YInN2 (Pmmm)
functional: LDA
electron band mass: 0.15 m_0

Sb6S4Se2Te3 (Cm), sheet, 2 monolayers
functional: HSE12s
electron band mass: 0.14 m_0

MgSnZn2O4 (Cm)
functional: HSE06
electron band mass: 0.60 m_0

Cs3KRb2S6 (Imm2)
functional: PBEsol+D3(BJ)
electron band mass: 0.78 m_0

Sr4PSbICl (P2/m)
functional: TM
electron band mass: 0.37 m_0

Be2SnSiSbAs3 (P1)
functional: PBEsol
electron band mass: 0.27 m_0

Li2ZnSiS2Te2 (C2)
functional: WC
remark: doubtful
electron band mass: 0.32 m_0

La4Se3SO4 (Cm)
functional: PBEsol
remark: doubtful
electron band mass: 0.43 m_0

CsSrCaO6I (R3)
functional: r²SCAN
remark: doubtful: two programs disagree under PBEsol
electron band mass: 0.66 m_0

Sn2Pt2SSe7 (Cm), sheet, thickness 1 layer
functional: r²SCAN+rVV10
electron band mass: 0.46 m_0

CsLiCdO2 (C2/m)
functional: vdW-DF-C09
electron band mass: 0.33 m_0

ordered GaTe0.5S0.5 (C2/m), sheet, thickness 1 layer
functional: HSE06+D3
electron band mass: 0.21 m_0

BaSr3Pd4Te4 (C2)
functional: MGGAC
remark: doubtful
electron band mass: 0.88 m_0

MgZnGa2Al2O8 (Imm2)
functional: BLYP
electron band mass: 0.32 m_0

RbAgF2 (R-3m)
functional: PBEsol+D3
electron band mass: 0.95 m_0

FeC6Sn2N6 (P-3), sheet, 2 monolayers
functional: rVV10
electron band mass: 3.61 m_0

Hf3Zr2S4Se6 (Cm)
functional: r²SCAN+D3(BJ)+SOC
remark: doubtful
electron band mass: 0.54 m_0

ScAl5N6 (P31m)
functional: r²SCAN+D3(BJ)
electron band mass: 1.03 m_0

CuAgAl2S3Te (P1)
functional: PBEsol
electron band mass: 0.20 m_0

Al3InGa6P10 (P1)
functional: r²SCAN+D3(BJ)
remark: doubtful
electron band mass: 0.38 m_0

ScInGaCrO6 (R3)
functional: AK13
remark: doubtful
electron band mass: 2.51 m_0

Rb4IrO4 (C2/m)
functional: PBEsol
remark: doubtful: the gap is so narrow that the bands may be inverted
electron band mass: 4.57 m_0

Sb2SSeI2 (Pm), sheet, 3 layers
functional: PBEsol+D3(BJ)
electron band mass: 0.25 m_0

ordered HfS0.2Se1.8 (Cm), sheet, 2 monolayers
functional: r²SCAN+D3(BJ)
remark: doubtful
electron band mass: 0.40 m_0

ordered BeSe0.5Te0.5 (I-42d)
functional: GLLB-SC
remark: doubtful
electron band mass: 0.35 m_0

Cu2SnCl6 (R3)
functional: LDA
electron band mass: 0.38 m_0

double perovskite MgLa2ZrO6
functional: r²SCAN
remark: doubtful
electron band mass: 2.83 m_0

MgBeSi2As2P2 (C2)
functional: SCAN
electron band mass: 0.37 m_0

LaAuO (R-3m)
functional: r²SCAN
electron band mass: 0.67 m_0

Hg2Zn3CdS2Se4 (P1)
functional: SG4
electron band mass: 0.05 m_0

KBiSSe (R3m)
functional: r²SCAN
electron band mass: 0.23 m_0

thortveitite-type Mg2P2O7
functional: HLE16
electron band mass: 0.58 m_0